Computed values

La2Ru4Si3GeN2 in Amm2 was studied in BEEF-vdW, where its volume equals 16.7 Å³/atom.